{"formula": "RuNiGaAl", "sg": "Pmmm", "case": "neutral nickel antisite on the aluminum site (NiAl), 32 atoms per supercell", "xc": "r²SCAN+rVV10", "density of states within about 0.4 eV of the Fermi level [states/eV per atom]": 0.325}
{"formula": "rock-salt ScP", "sg": "Fm-3m", "case": "neutral P vacancy, 32-atom cell", "xc": "BEEF-vdW", "density of states within about 0.4 eV of the Fermi level [states/eV per atom]": 0.245}
{"formula": "Mg4IrPtAl2", "sg": "P-6m2", "case": "Pd substituting for Pt, 1 in 4", "xc": "LDA", "density of states within about 0.4 eV of the Fermi level [states/eV per atom]": 0.445}
{"formula": "BaIr2", "sg": "P4332", "case": "neutral Ir vacancy, 24-atom cell", "xc": "r2SCAN", "remark": "doubtful: the cell's symmetry or starting geometry may have kept it from a lower structure", "density of states within about 0.4 eV of the Fermi level [states/eV per atom]": 0.679}
{"formula": "paramelaconite (Cu4O3)", "case": "germanium replacing oxygen (GeO) (site 2 of 2), 16.7% Ge doping", "xc": "HSE06", "density of states within about 0.4 eV of the Fermi level [states/eV per atom]": 0.057, "spin polarisation near the Fermi level [%]": -18.24, "net spin moment of the cell [μB]": 2, "largest spin moment on one atom [μB]": 0.710}
{"formula": "Mo2CrRuN4", "sg": "P3m1", "case": "neutral chromium antisite on the molybdenum site (CrMo) (site 2 of 2), 32 atoms per supercell", "xc": "PBEsol", "density of states within about 0.4 eV of the Fermi level [states/eV per atom]": 0.643}
{"formula": "rock-salt MnN", "sg": "Fm-3m", "lab value": "MnN (θ, tetragonally distorted rocksalt, I4/mmm): ordered moment 3.3 μB (for Mn, 298 K, neutron powder diffraction)", "xc": "r2SCAN", "remark": "not the ground state", "density of states within about 0.4 eV of the Fermi level [states/eV per atom]": 0.393, "spin polarisation near the Fermi level [%]": 42.83, "largest spin moment on one atom [μB]": 3.471}
{"formula": "Fe3Ni", "sg": "P2/m", "case": "cobalt replacing iron (CoFe) (8-fold site), 16.7% Co doping", "xc": "BEEF-vdW", "density of states within about 0.4 eV of the Fermi level [states/eV per atom]": 0.894, "spin polarisation near the Fermi level [%]": -58.38, "net spin moment of the cell [μB]": 16.06, "largest spin moment on one atom [μB]": 2.620}
{"formula": "Ti2MnIr2CoAl2", "sg": "P-4m2", "xc": "PBEsol", "density of states within about 0.4 eV of the Fermi level [states/eV per atom]": 0.505, "spin polarisation near the Fermi level [%]": 19.59, "largest spin moment on one atom [μB]": 0.296}
{"formula": "La2FePdO6", "sg": "R-3", "case": "nickel replacing palladium (NiPd), 1 out of 4", "xc": "HISS", "remark": "not the ground state", "density of states within about 0.4 eV of the Fermi level [states/eV per atom]": 0.072, "spin polarisation near the Fermi level [%]": -100, "net spin moment of the cell [μB]": 20, "largest spin moment on one atom [μB]": 4.134}
{"formula": "TiAl3", "sg": "I4/mmm", "case": "lanthanum replacing titanium (LaTi) (site 2 of 2), 25% La doping", "xc": "LDA", "density of states within about 0.4 eV of the Fermi level [states/eV per atom]": 0.443}
{"formula": "Si7C5Ge2", "sg": "Imm2", "case": "antimony replacing germanium (SbGe), 1 out of 4", "xc": "r²SCAN+SOC", "density of states within about 0.4 eV of the Fermi level [states/eV per atom]": 0.093}
{"formula": "BaLaAu2Zn2", "sg": "P-3m1", "xc": "HSE06", "density of states within about 0.4 eV of the Fermi level [states/eV per atom]": 0.613}
{"formula": "ZrIr2Cu", "sg": "P4/mmm", "case": "Au substituting for Ir, 12.5% Au", "xc": "HSE06", "density of states within about 0.4 eV of the Fermi level [states/eV per atom]": 0.303}
{"formula": "SrLaTi2O6", "sg": "Pmn21", "case": "neutral Sr-on-La antisite, 40-atom cell", "xc": "OFR2", "density of states within about 0.4 eV of the Fermi level [states/eV per atom]": 0.249}
{"formula": "β-Cr2N", "sg": "P-31m", "case": "W substituting for Cr, 1 in 18", "xc": "vdW-DF-cx", "density of states within about 0.4 eV of the Fermi level [states/eV per atom]": 1.032}
{"formula": "NbRuP", "sg": "Pnma", "xc": "HSEsol", "density of states within about 0.4 eV of the Fermi level [states/eV per atom]": 0.235}
{"formula": "Hf2Sn3Se10", "sg": "C2/m", "xc": "SG4", "density of states within about 0.4 eV of the Fermi level [states/eV per atom]": 0.342}
{"formula": "Y4Rh3Bi8", "sg": "P-4m2", "case": "neutral yttrium antisite on the rhodium site (YRh) (site 2 of 3), 30 atoms per supercell", "xc": "PBEsol", "density of states within about 0.4 eV of the Fermi level [states/eV per atom]": 0.612}
{"formula": "In7As5Sb2", "sg": "Immm", "case": "neutral indium-site vacancy (VIn) (site 3 of 4), 28 atoms per supercell", "xc": "r2SCAN", "density of states within about 0.4 eV of the Fermi level [states/eV per atom]": 0.558}
{"formula": "Zr3Ti3CoSe2", "sg": "P31m", "xc": "HSE06", "density of states within about 0.4 eV of the Fermi level [states/eV per atom]": 0.511}
{"formula": "YIrAsO", "sg": "P4/nmm", "case": "platinum replacing iridium (PtIr), 1 out of 8", "xc": "HSE06", "density of states within about 0.4 eV of the Fermi level [states/eV per atom]": 0.254}
{"formula": "Mg2IrCuO6", "sg": "R3", "xc": "r2SCAN", "density of states within about 0.4 eV of the Fermi level [states/eV per atom]": 0.566}
{"formula": "Ti3NiGe2Si2", "sg": "Pm", "xc": "optB88-vdW", "density of states within about 0.4 eV of the Fermi level [states/eV per atom]": 0.614}